LDA predicts that Mg3FeF8 [Cmmm] (+3.6% shear strain between [010] and [100]) has a magnetic moment per atom of 0.33 μ_B/atom.
AM05 gives W$_2$ReO$_9$ (tungsten rhenium oxide) [Cmmm, #65] (remark: doubtful: it includes the strain energy of another functional's geometry) a ΔH$_f$ of -1.93 eV per atom.
r²SCAN gives barium selenide [Fm$\bar{3}$m, #225] (cell parameters taken from BaS) a bulk modulus of 59 GPa. Experiment gives unstrained BaSe (Fm-3m) a bulk modulus of 39.6 GPa (298 K, isothermal).
PBEsol gives NbZrCaKO$_6$ [F$\bar{4}$3m, #216] a ΔH$_f$ of -2.96 eV per atom.